Computed values

[r2SCAN] SrIrAs (P213), 193Ir Mössbauer spectrum: ΔEQ(Ir) = 3.76 mm/s, iridium electric field gradient (Vzz) = 24.4 ×10²¹ V/m², iridium electric field gradient (EFG) asymmetry parameter = 0.00
[r2SCAN] ZrIr2In7 (I4/mmm), 193Ir Mössbauer spectroscopy: ΔEQ(Ir) = -0.75 mm/s, iridium electric field gradient (Vzz) = -4.85 ×10²¹ V/m², iridium electric field gradient (EFG) asymmetry parameter = 0.00
[r2SCAN] TiIrAu (C2/m), 197Au Mössbauer spectroscopy: ΔEQ(Au) = 1.07 mm/s, gold electric field gradient (Vzz) = 9.25 ×10²¹ V/m², gold electric field gradient (EFG) asymmetry parameter = 0.77
[r2SCAN] Pd3AuB (Amm2), 197Au Mössbauer spectroscopy: ΔEQ(Au) = 0.59 mm/s, gold electric field gradient (Vzz) = 5.28 ×10²¹ V/m², gold electric field gradient (EFG) asymmetry parameter = 0.60
[r2SCAN] Sc2Pt2Au (P4/mbm), 197Au Mössbauer spectrum: ΔEQ(Au) = 2.95 mm/s, gold electric field gradient (Vzz) = 27.9 ×10²¹ V/m², gold electric field gradient (EFG) asymmetry parameter = 0.00
[r²SCAN+rVV10] K8AuI3Br4 (R-3m), 197Au Mössbauer spectrum: ΔEQ(Au) = 0.26 mm/s, gold electric field gradient (Vzz) = 2.46 ×10²¹ V/m², gold electric field gradient (EFG) asymmetry parameter = 0.00
[r2SCAN] SrIr2Al5 (Immm), 193Ir Mössbauer spectrum: ΔEQ(Ir) = 0.66 mm/s, iridium electric field gradient (Vzz) = 4.03 ×10²¹ V/m², iridium electric field gradient (EFG) asymmetry parameter = 0.66
[r2SCAN] Sr2Au2Pb (Cmmm), 197Au Mössbauer spectroscopy: ΔEQ(Au) = 3.23 mm/s, gold electric field gradient (Vzz) = 30.2 ×10²¹ V/m², gold electric field gradient (EFG) asymmetry parameter = 0.22
[r2SCAN] LuAuGe (P63mc), 197Au Mössbauer spectrum: ΔEQ(Au) = 1.05 mm/s, gold electric field gradient (Vzz) = 9.86 ×10²¹ V/m², gold electric field gradient (EFG) asymmetry parameter = 0.00
[r2SCAN] AgIrF6 (C2/m), 193Ir Mössbauer spectroscopy: ΔEQ(Ir) = 5.61 mm/s, iridium electric field gradient (Vzz) = 35.6 ×10²¹ V/m², iridium electric field gradient (EFG) asymmetry parameter = 0.35
[r2SCAN] Mg5Pd2AuIn2 (P4/mbm), 197Au Mössbauer spectroscopy: ΔEQ(Au) = -0.46 mm/s, gold electric field gradient (Vzz) = -4.35 ×10²¹ V/m², gold electric field gradient (EFG) asymmetry parameter = 0.00
[r2SCAN] BaSrAuZn (Amm2), 197Au Mössbauer spectroscopy: ΔEQ(Au) = -1.77 mm/s, gold electric field gradient (Vzz) = -16.4 ×10²¹ V/m², gold electric field gradient (EFG) asymmetry parameter = 0.30
[r2SCAN] CoNi5Ir2 (Pbam), 193Ir Mössbauer spectroscopy: ΔEQ(Ir) = -0.30 mm/s, iridium electric field gradient (Vzz) = -1.95 ×10²¹ V/m², iridium electric field gradient (EFG) asymmetry parameter = 0.26
[r²SCAN+rVV10] Pd2AuF6 (C2/m), 197Au Mössbauer spectrum: ΔEQ(Au) = 0.42 mm/s, gold electric field gradient (Vzz) = 3.56 ×10²¹ V/m², gold electric field gradient (EFG) asymmetry parameter = 0.87
[r2SCAN] MgIrAsO6 (P-31c), 193Ir Mössbauer spectrum: ΔEQ(Ir) = 0.93 mm/s, iridium electric field gradient (Vzz) = 6.01 ×10²¹ V/m², iridium electric field gradient (EFG) asymmetry parameter = 0.00
[r²SCAN+rVV10] Ba2AuSe (Cmcm), 197Au Mössbauer spectroscopy: ΔEQ(Au) = 1.42 mm/s, gold electric field gradient (Vzz) = 13.4 ×10²¹ V/m², gold electric field gradient (EFG) asymmetry parameter = 0.07
[r2SCAN] LaPt3Au2 (P6/mmm), 197Au Mössbauer spectroscopy: ΔEQ(Au) = -3.40 mm/s, gold electric field gradient (Vzz) = -32.0 ×10²¹ V/m², gold electric field gradient (EFG) asymmetry parameter = 0.00
[r2SCAN] V6AuAs (Pm-3), 197Au Mössbauer spectroscopy: ΔEQ(Au) = 0.50 mm/s, gold electric field gradient (Vzz) = 4.69 ×10²¹ V/m², gold electric field gradient (EFG) asymmetry parameter = 0.00
[r2SCAN] Sr2LaIrO6 (C2/m), 193Ir Mössbauer spectrum: ΔEQ(Ir) = 4.06 mm/s, iridium electric field gradient (Vzz) = 26.3 ×10²¹ V/m², iridium electric field gradient (EFG) asymmetry parameter = 0.01
[r2SCAN] Ca8IrPd2 (Cm), 193Ir Mössbauer spectroscopy: ΔEQ(Ir) = -1.00 mm/s, iridium electric field gradient (Vzz) = -6.46 ×10²¹ V/m², iridium electric field gradient (EFG) asymmetry parameter = 0.11
[r2SCAN] Ca4AuZn2 (I4/mmm), 197Au Mössbauer spectroscopy: ΔEQ(Au) = 1.75 mm/s, gold electric field gradient (Vzz) = 16.5 ×10²¹ V/m², gold electric field gradient (EFG) asymmetry parameter = 0.00
[r²SCAN+rVV10] AgAuSn2Se4 (Fmm2), 197Au Mössbauer spectroscopy: ΔEQ(Au) = -1.82 mm/s, gold electric field gradient (Vzz) = -15.8 ×10²¹ V/m², gold electric field gradient (EFG) asymmetry parameter = 0.75
[r2SCAN] Ta5Mo4Ir (P4/mmm), 193Ir Mössbauer spectroscopy: ΔEQ(Ir) = -4.27 mm/s, iridium electric field gradient (Vzz) = -27.7 ×10²¹ V/m², iridium electric field gradient (EFG) asymmetry parameter = 0.00
[r2SCAN] CoNi8Ir2 (C2/m), 193Ir Mössbauer spectrum: ΔEQ(Ir) = -0.45 mm/s, iridium electric field gradient (Vzz) = -2.60 ×10²¹ V/m², iridium electric field gradient (EFG) asymmetry parameter = 0.92
[r²SCAN+rVV10] CsAu2UI8 (C2/m), 197Au Mössbauer spectroscopy: ΔEQ(Au) = -3.62 mm/s, gold electric field gradient (Vzz) = -34.0 ×10²¹ V/m², gold electric field gradient (EFG) asymmetry parameter = 0.13
[r2SCAN] MgZr2Ir2 (P4/mbm), 193Ir Mössbauer spectroscopy: ΔEQ(Ir) = 1.54 mm/s, iridium electric field gradient (Vzz) = 10.0 ×10²¹ V/m², iridium electric field gradient (EFG) asymmetry parameter = 0.08
[r2SCAN] Ca2Ir2Sn3 (C2/m), 193Ir Mössbauer spectroscopy: ΔEQ(Ir) = 1.14 mm/s, iridium electric field gradient (Vzz) = 7.36 ×10²¹ V/m², iridium electric field gradient (EFG) asymmetry parameter = 0.10
[r2SCAN] LaIrGeP (P4/nmm), 193Ir Mössbauer spectroscopy: ΔEQ(Ir) = 0.39 mm/s, iridium electric field gradient (Vzz) = 2.53 ×10²¹ V/m², iridium electric field gradient (EFG) asymmetry parameter = 0.00
[r2SCAN] SrCaAu2Al2 (P-3m1), 197Au Mössbauer spectroscopy: ΔEQ(Au) = 3.13 mm/s, gold electric field gradient (Vzz) = 29.5 ×10²¹ V/m², gold electric field gradient (EFG) asymmetry parameter = 0.00
[r2SCAN] SrMgAu2Sn (I-4m2), 197Au Mössbauer spectroscopy: ΔEQ(Au) = 2.40 mm/s, gold electric field gradient (Vzz) = 22.4 ×10²¹ V/m², gold electric field gradient (EFG) asymmetry parameter = 0.25
[r²SCAN+rVV10] AuSnSbTe3 (P21/m), 197Au Mössbauer spectroscopy: ΔEQ(Au) = -1.10 mm/s, gold electric field gradient (Vzz) = -9.09 ×10²¹ V/m², gold electric field gradient (EFG) asymmetry parameter = 0.96
[r²SCAN+rVV10] Ba2IrN (I-42d), 193Ir Mössbauer spectrum: ΔEQ(Ir) = -8.75 mm/s, iridium electric field gradient (Vzz) = -56.7 ×10²¹ V/m², iridium electric field gradient (EFG) asymmetry parameter = 0.00